Relaxed structures from a DFT study of these cases:
- a C dangling bond (backed by three Si) with B in place of the C near the interface of SiO2 on the polar faces of 4H-SiC
- a C dangling bond (backed by three Si) near the interface of SiO2 on the polar faces of 4H-SiC

They can include metastable forms and reference structures, such as a clean host or a free molecule. Learned potentials proposed many of the starting structures, and made any amorphous part.

A periodic cell (BC90H7O63Si120, charge +1, net moment 1 μB), relaxed in r2SCAN:
281
Lattice="11.0972 0 0 -0.4268 11.089 0 -0.8096 0.6209 25.9901" pbc="T T T"
C 4.071 4.637 0.495
C 4.947 1.646 0.633
C 3.229 7.621 0.607
C 10.853 0.142 0.749
C 7.969 1.045 0.722
C 1.901 2.377 0.746
C 0.996 5.26 0.684
C 6.178 6.859 0.685
C 8.25 9.033 0.688
C 2.365 10.599 0.742
C 10.018 3.051 0.768
C 7.028 3.88 0.764
C 9.165 6.027 0.792
C 5.311 9.824 0.771
B 0.216 8.284 0.959
Si 3.638 2.903 1.224
Si 2.77 5.862 1.157
Si 6.597 2.176 1.341
Si 5.744 5.13 1.284
Si 7.861 7.321 1.344
Si 4.912 8.088 1.323
Si 2.014 8.863 1.323
Si 7.025 10.334 1.263
Si 1.473 0.661 1.371
Si 0.609 3.553 1.376
Si 8.723 4.296 1.375
Si -0.255 6.484 1.438
Si 9.91 9.566 1.369
Si 4.059 11.068 1.354
Si 9.632 1.381 1.49
C 2.762 5.846 3.11
C 1.482 0.669 3.249
C 6.606 2.151 3.227
C 3.631 2.9 3.153
C 0.63 3.608 3.25
C 8.744 4.354 3.248
C 5.74 5.112 3.185
C 7.89 7.317 3.223
C 4.897 8.074 3.206
C 1.926 8.809 3.23
C 7.046 10.315 3.183
C 4.052 11.041 3.234
C 9.613 1.391 3.323
C -0.209 6.561 3.293
C 10.012 9.522 3.256
Si 5.32 3.389 3.838
Si 2.354 4.128 3.813
Si 4.461 6.343 3.817
Si 1.514 7.073 3.84
Si 6.605 8.573 3.834
Si 6.182 0.434 3.863
Si 3.199 1.182 3.853
Si 0.222 1.894 3.917
Si 8.305 2.634 3.889
Si 10.45 4.829 3.895
Si 7.447 5.594 3.85
Si 9.59 7.802 3.885
Si 3.633 9.313 3.865
Si 0.636 10.032 3.874
Si 8.729 10.762 3.9
C 5.326 3.382 5.737
C 2.355 4.128 5.725
C 7.455 5.597 5.739
C 4.466 6.345 5.72
C 1.506 7.076 5.737
C 6.605 8.567 5.73
C 6.184 0.419 5.751
C 3.197 1.175 5.753
C 0.214 1.899 5.788
C 8.309 2.634 5.766
C 10.454 4.848 5.767
C 9.598 7.809 5.763
C 3.624 9.307 5.755
C 0.635 10.031 5.766
C 8.737 10.757 5.775
Si 1.496 0.67 6.404
Si 9.593 1.4 6.389
Si 6.598 2.14 6.381
Si 3.626 2.895 6.386
Si 0.655 3.629 6.383
Si 8.738 4.363 6.376
Si 5.742 5.113 6.36
Si 2.776 5.846 6.38
Si -0.201 6.58 6.371
Si 7.879 7.328 6.364
Si 4.899 8.067 6.372
Si 1.922 8.799 6.388
Si 10.026 9.533 6.4
Si 7.028 10.279 6.399
Si 4.05 11.03 6.393
C 8.743 4.362 8.249
C 5.739 5.116 8.242
C -0.199 6.586 8.245
C 7.876 7.337 8.237
C 1.492 0.675 8.29
C 9.59 1.396 8.258
C 6.594 2.132 8.26
C 3.626 2.891 8.283
C 0.658 3.633 8.258
C 2.772 5.847 8.276
C 4.9 8.068 8.264
C 1.921 8.801 8.276
C 10.025 9.54 8.28
C 7.028 10.284 8.286
C 4.048 11.026 8.286
Si 7.005 3.863 8.844
Si 9.177 6.119 8.833
Si 7.887 0.923 8.922
Si 4.896 1.657 8.945
Si 1.924 2.405 8.93
Si 10.053 3.112 8.857
Si 4.047 4.613 8.922
Si 1.067 5.351 8.916
Si 6.178 6.835 8.894
Si 3.202 7.57 8.921
Si 0.212 8.305 8.907
Si 8.311 9.05 8.91
Si 5.322 9.788 8.927
Si 2.345 10.527 8.921
Si -0.65 11.27 8.914
C 10.064 3.101 10.717
C 6.997 3.855 10.693
C 9.175 6.126 10.68
C 7.891 0.928 10.83
C 1.92 2.416 10.833
C 4.05 4.616 10.827
C 1.064 5.349 10.824
C 6.179 6.836 10.789
C 3.206 7.574 10.825
C 0.206 8.301 10.795
C 8.309 9.051 10.802
C 5.322 9.79 10.829
C 2.34 10.53 10.806
C -0.655 11.28 10.803
C 4.893 1.657 10.871
Si 8.742 4.362 11.114
Si 1.484 0.682 11.42
Si 5.783 5.1 11.401
Si -0.246 6.568 11.41
Si 7.894 7.306 11.402
Si 1.909 8.806 11.43
Si 10.026 9.55 11.409
Si 9.599 1.432 11.465
Si 6.618 2.171 11.462
Si 3.613 2.908 11.511
Si 0.616 3.629 11.469
Si 2.776 5.851 11.466
Si 4.914 8.067 11.475
Si 7.032 10.286 11.452
Si 4.034 11.005 11.489
C 8.754 4.343 12.838
C 1.49 0.684 13.275
C 5.829 5.086 13.28
C -0.273 6.541 13.311
C 7.914 7.277 13.297
C 1.891 8.803 13.303
C 10.03 9.565 13.276
C 7.034 10.286 13.338
C 9.598 1.459 13.44
C 6.633 2.183 13.393
C 0.579 3.633 13.419
C 2.796 5.865 13.37
C 4.932 8.061 13.415
C 4.032 10.986 13.408
C 3.596 2.927 13.47
Si 7.649 5.445 13.815
Si 8.368 2.885 13.898
Si 10.208 4.8 13.868
Si 4.567 6.306 13.938
Si 1.433 7.08 13.912
Si 9.608 7.823 13.866
Si 0.631 10.053 13.901
Si 8.742 10.785 13.945
Si 6.181 0.434 13.978
Si 3.177 1.154 13.975
Si 0.239 1.881 14.007
Si 5.361 3.419 13.977
Si 6.675 8.534 13.981
Si 3.568 9.223 14.046
Si 2.26 4.202 14.058
C 8.73 4.415 15.163
H 1.272 7.155 15.359
O 9.55 7.958 15.496
O 0.684 10.222 15.546
O 6.064 0.441 15.592
O 2.973 1.034 15.605
O 5.525 3.631 15.607
O 4.805 6.17 15.566
O 7.002 8.575 15.612
O 8.747 10.532 15.576
O 0.445 1.67 15.665
O 2.005 4.488 15.672
O 3.338 8.949 15.661
Si 1.546 0.555 16.237
H 8.71 4.456 16.249
Si 8.5 9.022 16.15
Si 5.199 4.92 16.537
H 10.418 1.771 17.106
Si 2.41 5.139 17.112
O 2.455 6.756 17.105
Si 3.092 8.252 17.124
Si 6.232 0.758 17.155
O 7.46 1.797 17.312
O 3.891 4.573 17.422
O 6.29 5.291 17.664
O 8.77 8.98 17.717
O 1.664 0.428 17.837
O 4.896 1.467 17.755
O 4.556 8.186 17.791
O 6.093 10.416 17.873
O 10.026 1.54 17.96
O 2.102 9.115 18.074
O 1.51 4.587 18.338
Si 8.615 2.168 18.381
O 8.738 3.79 18.513
Si 5.592 9.075 18.641
O 8.968 6.5 18.698
Si 8.405 8.002 18.948
Si 1.49 10.336 18.947
O 6.793 8.076 19.052
Si 4.573 2.227 19.155
O 3.011 2.613 19.296
Si 5.9 5.051 19.262
O 5.509 3.494 19.424
Si 8.719 5.093 19.479
Si 1.897 3.712 19.662
H 4.848 5.945 19.735
O 0.075 10.029 19.654
O 8.164 1.469 19.773
O 4.863 9.56 19.985
O 7.248 5.246 20.14
O 0.545 3.003 20.21
O 2.515 10.68 20.176
O 4.987 1.171 20.301
O 9.058 8.602 20.288
O 9.822 4.888 20.637
Si 4.069 10.773 20.67
Si -0.997 9.712 20.819
O 2.442 4.671 20.885
Si 8.679 1.187 21.271
Si -0.506 3.62 21.291
O 9.265 11.008 21.316
O 9.526 2.499 21.728
O 1.074 6.733 21.766
O -0.223 9.056 22.088
O 7.364 0.948 22.211
Si 1.658 5.272 22.174
O 4.526 10.674 22.226
O 0.411 4.248 22.501
Si 0.205 7.667 22.761
Si 5.635 11.53 23.052
O 9.979 6.807 23.196
O 2.535 5.532 23.516
O 5.242 1.573 23.838
O 8.835 4.464 24.095
O 1.134 7.94 24.074
O 4.121 3.709 24.21
O 3.959 8.184 24.242
O 2.634 1.599 24.346
O 9.773 2.027 24.301
O 5.099 5.988 24.307
O 6.706 8.236 24.276
O 2.418 10.126 24.329
O 8.736 10.357 24.349
O 6.177 10.651 24.288
O 0.019 11.232 24.347
Si 9.606 5.874 24.445
Si 3.691 5.183 24.594
Si 4.09 2.214 24.734
Si 2.467 8.567 24.746
Si 5.338 7.513 24.802
Si 7.324 9.67 24.82
Si 1.528 11.332 24.887
Si 9.648 11.625 24.875
Si 8.805 3.117 25.027
O 7.453 2.139 25.32
O -0.075 5.652 25.269
O 8.597 6.777 25.357
H 1.007 3.012 25.64
H 6.251 4.486 25.66
H 4.476 10.458 25.668

A periodic cell (BC90H7O63Si120, charge +3, net moment 1 μB), relaxed in r2SCAN:
281
Lattice="11.0972 0 0 -0.4268 11.089 0 -0.8096 0.6209 25.9901" pbc="T T T"
C 4.07 4.639 0.488
C 4.945 1.648 0.627
C 3.23 7.626 0.596
C 10.86 0.13 0.74
C 7.972 1.044 0.708
C 1.899 2.388 0.738
C 0.997 5.267 0.654
C 6.177 6.858 0.677
C 8.257 9.027 0.68
C 2.368 10.607 0.732
C 10.016 3.045 0.759
C 7.024 3.876 0.756
C 9.165 6.017 0.774
C 5.312 9.825 0.762
B 0.234 8.273 0.949
Si 2.776 5.872 1.147
Si 3.638 2.909 1.218
Si 6.591 2.176 1.333
Si 5.74 5.132 1.277
Si 7.852 7.325 1.34
Si 4.912 8.092 1.315
Si 2.026 8.877 1.317
Si 7.024 10.337 1.253
Si 4.061 11.075 1.346
Si 1.473 0.666 1.365
Si 0.596 3.552 1.375
Si 8.715 4.288 1.367
Si 9.901 9.567 1.37
Si 9.63 1.377 1.486
Si -0.277 6.486 1.45
C 3.63 2.901 3.149
C 2.759 5.847 3.102
C 1.482 0.672 3.244
C 6.606 2.15 3.221
C 0.627 3.612 3.245
C 8.742 4.354 3.241
C 5.738 5.112 3.18
C 7.89 7.315 3.218
C 4.896 8.074 3.2
C 1.925 8.811 3.222
C 10.016 9.517 3.25
C 7.047 10.314 3.176
C 4.052 11.042 3.228
C 9.613 1.39 3.318
C -0.212 6.561 3.293
Si 3.199 1.185 3.847
Si 5.317 3.39 3.832
Si 2.353 4.13 3.808
Si 7.442 5.593 3.845
Si 4.46 6.344 3.809
Si 1.516 7.075 3.835
Si 6.603 8.574 3.828
Si 6.181 0.434 3.858
Si 0.222 1.895 3.913
Si 8.302 2.634 3.884
Si 10.444 4.827 3.893
Si 9.584 7.803 3.886
Si 3.634 9.316 3.859
Si 0.638 10.036 3.87
Si 8.726 10.763 3.896
C 6.184 0.418 5.748
C 3.197 1.175 5.75
C 5.325 3.382 5.733
C 2.354 4.128 5.722
C 7.454 5.597 5.736
C 4.465 6.345 5.715
C 1.506 7.076 5.732
C 6.604 8.567 5.726
C 0.214 1.9 5.786
C 8.308 2.634 5.763
C 10.452 4.848 5.766
C 9.597 7.809 5.763
C 3.623 9.307 5.75
C 0.635 10.032 5.763
C 8.738 10.757 5.772
Si 1.497 0.67 6.399
Si 9.594 1.401 6.385
Si 6.597 2.139 6.376
Si 3.625 2.894 6.381
Si 0.654 3.63 6.38
Si 8.737 4.362 6.372
Si 5.741 5.112 6.354
Si 2.776 5.846 6.375
Si -0.201 6.58 6.367
Si 7.878 7.328 6.36
Si 4.899 8.066 6.365
Si 1.923 8.8 6.383
Si 10.027 9.534 6.397
Si 7.028 10.278 6.394
Si 4.051 11.029 6.388
C 8.742 4.363 8.249
C 5.738 5.117 8.239
C -0.199 6.587 8.243
C 7.875 7.338 8.234
C 1.492 0.676 8.289
C 9.59 1.397 8.259
C 6.593 2.131 8.258
C 3.625 2.891 8.281
C 0.657 3.634 8.26
C 2.772 5.848 8.274
C 4.9 8.069 8.26
C 1.921 8.802 8.274
C 10.025 9.541 8.279
C 7.028 10.284 8.284
C 4.048 11.026 8.284
Si 7.004 3.861 8.84
Si 9.178 6.12 8.829
Si 7.888 0.92 8.922
Si 4.897 1.654 8.944
Si 1.926 2.403 8.93
Si 10.052 3.112 8.859
Si 4.047 4.612 8.921
Si 1.07 5.351 8.916
Si 6.179 6.834 8.891
Si 3.205 7.569 8.919
Si 0.215 8.304 8.905
Si 8.313 9.049 8.908
Si 5.324 9.786 8.925
Si 2.348 10.525 8.919
Si -0.647 11.27 8.915
C 10.066 3.099 10.727
C 6.994 3.855 10.691
C 9.174 6.129 10.678
C 7.891 0.929 10.83
C 1.92 2.418 10.834
C 4.05 4.617 10.826
C 1.065 5.35 10.825
C 6.178 6.837 10.786
C 3.206 7.575 10.824
C 0.206 8.302 10.794
C 8.308 9.052 10.8
C 5.322 9.79 10.827
C 2.34 10.53 10.805
C -0.656 11.283 10.804
C 4.891 1.658 10.871
Si 8.728 4.376 11.114
Si 1.481 0.687 11.427
Si 5.776 5.106 11.404
Si -0.249 6.572 11.417
Si 7.888 7.312 11.404
Si 1.905 8.81 11.437
Si 10.021 9.553 11.415
Si 9.594 1.434 11.479
Si 6.614 2.174 11.47
Si 3.611 2.914 11.521
Si 0.615 3.635 11.481
Si 2.774 5.855 11.474
Si 4.91 8.072 11.481
Si 7.028 10.29 11.458
Si 4.03 11.008 11.496
C 8.771 4.325 12.838
C 1.494 0.682 13.276
C 5.839 5.08 13.277
C -0.269 6.537 13.313
C 7.921 7.268 13.294
C 1.893 8.8 13.305
C 10.033 9.561 13.278
C 7.037 10.281 13.339
C 9.602 1.452 13.444
C 6.636 2.179 13.395
C 0.585 3.63 13.421
C 2.802 5.863 13.373
C 4.938 8.058 13.415
C 4.035 10.981 13.409
C 3.601 2.926 13.474
Si 7.648 5.445 13.826
Si 8.366 2.883 13.914
Si 10.21 4.802 13.882
Si 1.433 7.082 13.928
Si 9.609 7.823 13.879
Si 0.63 10.055 13.915
Si 6.179 0.433 13.995
Si 3.177 1.155 13.989
Si 0.242 1.881 14.025
Si 5.362 3.42 13.994
Si 4.569 6.306 13.952
Si 6.674 8.534 13.993
Si 8.741 10.782 13.961
Si 2.259 4.206 14.078
Si 3.567 9.222 14.063
C 8.724 4.421 15.164
H 1.268 7.156 15.372
O 9.55 7.956 15.502
O 6.062 0.439 15.599
O 2.974 1.031 15.611
O 5.537 3.637 15.613
O 4.819 6.167 15.568
O 7.006 8.569 15.614
O 0.683 10.226 15.552
O 8.748 10.527 15.583
O 0.454 1.673 15.671
O 1.992 4.494 15.679
O 3.335 8.941 15.664
Si 8.501 9.019 16.17
Si 1.549 0.555 16.257
H 8.697 4.467 16.25
Si 5.202 4.921 16.555
H 10.435 1.794 17.146
Si 2.404 5.139 17.129
O 2.454 6.755 17.102
Si 3.092 8.25 17.142
Si 6.24 0.753 17.171
O 7.471 1.79 17.303
O 3.885 4.566 17.415
O 6.29 5.295 17.676
O 8.772 8.977 17.73
O 1.667 0.431 17.849
O 4.904 1.461 17.765
O 4.561 8.183 17.79
O 6.104 10.405 17.87
O 10.026 1.531 17.98
O 2.101 9.12 18.075
O 1.506 4.582 18.347
Si 8.614 2.169 18.387
O 8.738 3.792 18.5
Si 5.595 9.069 18.649
O 8.97 6.497 18.696
Si 8.405 7.995 18.963
Si 1.487 10.333 18.961
O 6.793 8.068 19.059
Si 4.576 2.224 19.166
O 3.014 2.611 19.294
Si 5.906 5.049 19.28
O 5.513 3.491 19.424
Si 8.725 5.09 19.477
Si 1.898 3.703 19.671
O 0.066 10.027 19.651
O 8.149 1.477 19.777
H 4.851 5.941 19.751
O 4.858 9.56 19.985
O 7.258 5.24 20.149
O 0.55 2.991 20.222
O 2.509 10.675 20.189
O 4.983 1.168 20.313
O 9.057 8.595 20.302
O 9.831 4.883 20.63
Si 4.064 10.769 20.675
Si -1.003 9.717 20.819
O 2.442 4.667 20.891
Si 8.673 1.191 21.27
Si -0.505 3.615 21.292
O 9.258 11.011 21.315
O 9.521 2.501 21.735
O 1.077 6.738 21.764
O -0.22 9.07 22.091
O 7.364 0.948 22.221
Si 1.652 5.273 22.17
O 4.524 10.665 22.231
O 0.403 4.255 22.508
Si 0.207 7.678 22.747
Si 5.633 11.524 23.047
O 9.979 6.817 23.186
O 2.525 5.534 23.521
O 5.243 1.561 23.848
O 8.829 4.467 24.096
O 1.13 7.947 24.073
O 4.13 3.711 24.206
O 3.962 8.184 24.235
O 2.627 1.611 24.341
O 9.772 2.023 24.3
O 5.103 5.985 24.304
O 6.719 8.223 24.276
O 2.43 10.133 24.324
O 8.742 10.346 24.343
O 6.176 10.643 24.289
O 0.022 11.224 24.339
Si 9.6 5.877 24.418
Si 3.691 5.185 24.578
Si 4.088 2.216 24.721
Si 2.469 8.572 24.726
Si 5.34 7.511 24.787
Si 7.327 9.664 24.803
Si 1.532 11.336 24.869
Si 9.65 11.617 24.857
Si 8.802 3.112 25.014
O 7.449 2.138 25.315
O -0.081 5.676 25.268
O 8.614 6.788 25.357
H 1.006 3.024 25.632
H 6.245 4.483 25.651
H 4.478 10.458 25.659

A periodic cell (BC90H7O63Si120, charge +4), relaxed in r2SCAN:
281
Lattice="11.0972 0 0 -0.4268 11.089 0 -0.8096 0.6209 25.9901" pbc="T T T"
C 4.07 4.639 0.485
C 4.945 1.648 0.623
C 0.999 5.266 0.635
C 3.231 7.627 0.589
C 10.865 0.122 0.734
C 7.975 1.043 0.698
C 1.899 2.393 0.732
C 6.178 6.856 0.672
C 8.263 9.023 0.676
C 2.371 10.611 0.725
C 10.016 3.041 0.752
C 7.021 3.873 0.75
C 9.167 6.008 0.759
C 5.315 9.824 0.756
B 0.246 8.264 0.941
Si 2.779 5.878 1.144
Si 3.639 2.912 1.216
Si 7.023 10.339 1.25
Si 6.587 2.175 1.331
Si 5.738 5.131 1.275
Si 7.847 7.329 1.341
Si 4.913 8.095 1.313
Si 2.033 8.886 1.315
Si 4.063 11.078 1.344
Si 1.474 0.668 1.363
Si 0.588 3.55 1.375
Si 8.709 4.282 1.364
Si 9.897 9.569 1.373
Si 9.629 1.374 1.485
Si -0.288 6.49 1.459
C 3.63 2.902 3.146
C 2.757 5.848 3.098
C 1.483 0.674 3.24
C 6.607 2.148 3.218
C 0.626 3.613 3.241
C 8.741 4.353 3.237
C 5.738 5.111 3.177
C 7.891 7.313 3.215
C 4.896 8.074 3.197
C 1.924 8.812 3.218
C 10.019 9.514 3.246
C 7.049 10.313 3.171
C 4.053 11.041 3.225
C 9.614 1.389 3.316
C -0.214 6.561 3.294
Si 3.2 1.185 3.846
Si 5.317 3.389 3.83
Si 2.353 4.131 3.805
Si 7.441 5.591 3.845
Si 4.46 6.343 3.808
Si 1.517 7.077 3.834
Si 6.601 8.573 3.827
Si 6.181 0.433 3.857
Si 0.222 1.895 3.912
Si 8.301 2.633 3.883
Si 10.441 4.824 3.894
Si 9.581 7.803 3.89
Si 3.635 9.317 3.858
Si 0.64 10.037 3.87
Si 8.725 10.763 3.895
C 6.184 0.418 5.746
C 3.197 1.175 5.748
C 5.325 3.381 5.731
C 2.353 4.129 5.72
C 7.454 5.597 5.735
C 4.465 6.345 5.713
C 1.505 7.077 5.73
C 6.604 8.566 5.723
C 3.623 9.307 5.748
C 0.214 1.901 5.784
C 8.308 2.634 5.761
C 10.451 4.848 5.765
C 9.597 7.81 5.763
C 0.635 10.033 5.761
C 8.738 10.757 5.771
Si 1.498 0.671 6.398
Si 9.593 1.402 6.383
Si 6.597 2.139 6.373
Si 3.625 2.894 6.378
Si 0.654 3.631 6.378
Si 8.736 4.363 6.37
Si 5.74 5.112 6.352
Si 2.775 5.846 6.372
Si -0.201 6.581 6.365
Si 7.876 7.328 6.358
Si 4.898 8.066 6.363
Si 1.922 8.8 6.381
Si 10.028 9.534 6.396
Si 7.027 10.278 6.392
Si 4.05 11.029 6.385
C 8.742 4.363 8.249
C 5.738 5.117 8.238
C -0.198 6.587 8.243
C 7.874 7.337 8.233
C 1.492 0.675 8.288
C 9.589 1.397 8.26
C 6.593 2.131 8.258
C 3.625 2.891 8.28
C 0.656 3.634 8.262
C 2.772 5.848 8.273
C 4.899 8.069 8.259
C 1.921 8.802 8.273
C 10.025 9.542 8.279
C 7.028 10.284 8.283
C 4.048 11.026 8.282
Si 7.003 3.86 8.838
Si 9.178 6.12 8.828
Si 7.888 0.919 8.921
Si 4.897 1.653 8.943
Si 1.927 2.403 8.93
Si 10.051 3.112 8.859
Si 4.047 4.611 8.919
Si 1.071 5.351 8.916
Si 6.178 6.834 8.889
Si 3.205 7.569 8.918
Si 0.216 8.304 8.903
Si 8.313 9.049 8.906
Si 5.324 9.785 8.923
Si 2.348 10.525 8.917
Si -0.646 11.269 8.914
C 10.066 3.099 10.731
C 6.992 3.855 10.69
C 9.174 6.13 10.677
C 7.89 0.93 10.83
C 1.92 2.418 10.835
C 4.049 4.617 10.826
C 1.065 5.351 10.825
C 6.177 6.838 10.784
C 3.205 7.575 10.824
C 0.205 8.302 10.793
C 8.307 9.053 10.799
C 5.321 9.791 10.826
C 2.339 10.53 10.805
C -0.657 11.284 10.804
C 4.89 1.658 10.871
Si 8.722 4.382 11.114
Si 1.479 0.689 11.429
Si 5.773 5.109 11.405
Si -0.251 6.574 11.419
Si 7.884 7.315 11.405
Si 1.902 8.812 11.439
Si 10.019 9.555 11.417
Si 9.592 1.435 11.484
Si 6.613 2.175 11.473
Si 3.61 2.915 11.524
Si 0.614 3.637 11.485
Si 2.772 5.857 11.477
Si 4.908 8.073 11.484
Si 7.026 10.291 11.46
Si 4.029 11.009 11.499
C 8.779 4.317 12.838
C 1.496 0.68 13.277
C 5.843 5.077 13.276
C -0.268 6.535 13.315
C 7.923 7.264 13.293
C 1.894 8.798 13.305
C 10.034 9.559 13.279
C 7.038 10.28 13.34
C 9.604 1.45 13.447
C 6.638 2.177 13.397
C 0.588 3.629 13.422
C 2.804 5.863 13.376
C 4.94 8.056 13.414
C 4.036 10.979 13.41
C 3.603 2.926 13.476
Si 7.646 5.447 13.832
Si 8.364 2.883 13.922
Si 10.21 4.803 13.889
Si 1.431 7.083 13.935
Si 9.608 7.824 13.886
Si 0.629 10.056 13.922
Si 6.177 0.434 14.003
Si 3.177 1.156 13.997
Si 0.242 1.883 14.034
Si 5.362 3.421 14.002
Si 4.568 6.307 13.959
Si 6.673 8.536 14
Si 8.74 10.782 13.969
Si 2.257 4.208 14.088
Si 3.565 9.222 14.072
C 8.721 4.425 15.166
H 1.265 7.156 15.379
O 9.549 7.955 15.505
O 6.06 0.437 15.603
O 2.975 1.028 15.615
O 5.541 3.64 15.616
O 4.824 6.166 15.569
O 7.008 8.567 15.616
O 0.682 10.228 15.555
O 8.748 10.524 15.587
O 0.459 1.676 15.674
O 1.985 4.497 15.683
O 3.332 8.936 15.667
Si 8.501 9.018 16.18
Si 1.55 0.555 16.267
H 8.692 4.471 16.252
Si 5.202 4.921 16.565
Si 2.401 5.139 17.137
O 2.452 6.754 17.102
Si 6.243 0.75 17.179
H 10.459 1.829 17.18
Si 3.091 8.249 17.151
O 7.477 1.785 17.299
O 3.882 4.563 17.413
O 6.289 5.297 17.683
O 8.772 8.977 17.737
O 4.908 1.459 17.77
O 4.563 8.18 17.79
O 1.668 0.433 17.855
O 6.108 10.399 17.87
O 10.03 1.533 17.992
O 2.1 9.122 18.077
Si 8.614 2.171 18.39
O 1.503 4.578 18.353
O 8.737 3.795 18.494
O 8.971 6.498 18.697
Si 5.596 9.066 18.653
Si 8.405 7.993 18.971
Si 1.486 10.333 18.968
O 6.793 8.065 19.063
Si 4.579 2.222 19.172
O 3.015 2.609 19.295
Si 5.908 5.048 19.29
O 5.515 3.49 19.427
Si 8.727 5.09 19.476
O 0.061 10.027 19.649
Si 1.899 3.698 19.676
O 8.143 1.481 19.778
H 4.852 5.94 19.76
O 4.855 9.559 19.984
O 0.553 2.985 20.23
O 7.263 5.238 20.154
O 2.505 10.673 20.196
O 4.982 1.167 20.32
O 9.055 8.595 20.309
O 9.837 4.882 20.626
Si 4.062 10.766 20.677
Si 10.091 9.721 20.818
O 2.442 4.664 20.895
Si 8.671 1.194 21.27
Si -0.506 3.614 21.293
O 9.256 11.015 21.316
O 9.517 2.504 21.739
O 1.08 6.741 21.761
O -0.219 9.077 22.091
O 7.365 0.948 22.225
Si 1.65 5.274 22.168
O 4.524 10.658 22.234
O 0.398 4.261 22.512
Si 0.209 7.684 22.739
Si 5.633 11.52 23.043
O 9.977 6.821 23.177
O 2.519 5.536 23.524
O 5.245 1.554 23.852
O 8.826 4.466 24.093
O 1.127 7.951 24.071
O 4.135 3.712 24.203
O 3.965 8.186 24.23
O 2.624 1.618 24.338
O 9.769 2.017 24.299
O 5.105 5.984 24.301
O 6.726 8.215 24.276
O 2.437 10.137 24.321
O 8.747 10.337 24.339
O 6.178 10.639 24.289
O 0.026 11.222 24.332
Si 9.595 5.877 24.399
Si 3.692 5.184 24.569
Si 4.088 2.216 24.713
Si 2.471 8.573 24.714
Si 5.341 7.51 24.777
Si 7.33 9.661 24.793
Si 9.653 11.61 24.845
Si 1.535 11.339 24.858
Si 8.799 3.107 25.005
O 7.444 2.135 25.312
O -0.085 5.697 25.266
O 8.622 6.788 25.357
H 1.007 3.028 25.626
H 6.241 4.479 25.645
H 4.481 10.457 25.653
